rev-vdW-DF2//r2SCAN+rVV10 gives the reaction Al(CH3COO)* + 2 F* → Al vacancy + AlF2(CH3COO)(g) at a top Al atom (originally bonded to 3 O and 3 F) on fluorinated α-phase Al2O3(0001) with 15.3 F per square nanometre (periodic surface cell, 1.37 nm² in area) (remark: not checked against measurements) an E_des(etch product) of 2.93 eV.
ωB97M-V//r2SCAN+rVV10 predicts that the reaction GaCl* + 2 F* → GaF2Cl(g) at the added Ga atom (originally bonded to 6 F) on GaF3(01-12) surface with one added formula unit of GaF3 (periodic surface cell, 2.01 nm² in area) (remark: not checked against measurements) has an E_des(etch product) of 2.73 eV.
r2SCAN+rVV10 gives the reaction Hf(acac)3* + F* → Hf vacancy + HfF(acac)3(g) at a top Hf atom (originally bonded to 5 F and 1 O) on amorphous HfO2 surface with an F coverage of 6.7 nm⁻² (periodic surface cell, 1.19 nm² in area) (remark: not checked against measurements; a state may be metastable; crowded by its periodic images; one patch of a glass that a learned potential made; the surface is metastable, as it has a lower form) an E_des(etch product) of 4.63 eV.
HSE06-D3(BJ)//r2SCAN+rVV10 predicts that the reaction Hf(CO)* + 4 F* → Hf vacancy + HfF4(CO)(g) at a top Hf atom (originally bonded to 6 F) on (100) HfF4 (periodic surface cell, 1.52 nm² in area) (remark: not checked against measurements) has an E_des(etch product) of 3.38 eV.
ωB97M-V//r2SCAN+rVV10 predicts that the reaction Al(NMe3)2* + 3 F* → Al vacancy + AlF3(NMe3)2(g) at a top Al atom (originally bonded to 5 F) on five-coordinate site of α-AlF3(01-12) (periodic surface cell, 1.92 nm² in area) (remark: not checked against measurements; a state may be metastable) has an E_des(etch product) of 3.01 eV.
ωB97M-V//r2SCAN+rVV10 gives the reaction Hf(CH3)4* → Hf vacancy + Hf(CH3)4(g) at a top Hf atom (originally bonded to 6 F) on (100) HfF4 (periodic surface cell, 1.52 nm² in area) (remark: not checked against measurements) an E_des(etch product) of 2.42 eV.
RPBE//r2SCAN+rVV10 predicts that the reaction Zr(CO)2* + 4 F* → Zr vacancy + ZrF4(CO)2(g) at a top Zr atom (originally bonded to 6 F) on β-ZrF4(-111) (1.80 nm² cell) (remark: not checked against measurements; a state may be metastable) has an E_des(etch product) of -0.14 eV.
rev-vdW-DF2//r2SCAN+rVV10 predicts that the reaction In(PMe3)* + 3 F* → In vacancy + InF3(PMe3)(g) at a top In atom (originally bonded to 3 O and 3 F) on F-covered bixbyite In2O3(111) with 3.4 F atoms per nm² (periodic surface cell, 1.78 nm² in area) (remark: not checked against measurements; a state may be metastable) has an E_des(etch product) of 5.15 eV.